DFT results

According to r²SCAN, SrAgScF₆ (P-31c) (remark: has imaginary modes) has an electronic dielectric constant of 2.26, a refraction index of 1.50, a birefringence Δn of 0.049, an optical reflectivity at photon energies below E_g of 0.040, a high-frequency polarizability α_∞ of 10.4 Å³ per formula unit and a largest ω_LO among the polar modes of 550 cm⁻¹.

At the PBEsol+U level, NaEuAsS₄ (Ama2) (remark: without LO-TO splitting) shows a maximum zone-center phonon frequency (no LO-TO splitting) of 414 cm⁻¹.

At the r²SCAN level, AgInSbS₄ (Imma) (remark: has imaginary modes) shows a most negative phonon frequency of -155 cm⁻¹ and a largest phonon frequency in the Brillouin zone of 332 cm⁻¹.

According to r²SCAN, Ca2CuZn2As3 (P63/mmc) has a Ca-projected ⟨ω_ph⟩ of 168 cm⁻¹, a Cu-projected ⟨ω_ph⟩ of 142 cm⁻¹, a Zn-projected ⟨ω_ph⟩ of 132 cm⁻¹ and an As-projected ⟨ω_ph⟩ of 158 cm⁻¹.

According to r²SCAN + spin-orbit coupling, conduction electrons in In₂TeSe₂ (I4₁md) has a thermoelectric power at 300 K and a carrier density of 1e+18 cm⁻³ of -290 μV K⁻¹, a thermoelectric power at 300 K and a carrier density of 1e+19 cm⁻³ of -119 μV K⁻¹ and a thermoelectric power at 300 K and a carrier density of 1e+20 cm⁻³ of -34 μV K⁻¹.

According to r²SCAN, Na₃BiO₄ (P2/c) (at T = 600 K) has a cutoff frequency for 50% of the phonon heat transport of 52 cm⁻¹ and a cutoff frequency for 90% of the phonon heat transport of 319 cm⁻¹.

According to r²SCAN, Zr₅Sb₄ (P6₃/mcm) has a mean α_L (1000 K) of 11.4 10⁻⁶/K.

At the r²SCAN level, SrGa₂P₂ (P6₃/mmc) shows a largest phonon frequency in the Brillouin zone of 345 cm⁻¹, a highest zone-center longitudinal optical phonon frequency of 345 cm⁻¹, a first moment of the normalized phonon density of states of 197 cm⁻¹, a Debye temperature θ_D from the average phonon frequency of 378 K, a largest gap in the phonon spectrum of 16 cm⁻¹ and a zero-point vibrational energy of 36.6 meV atom⁻¹.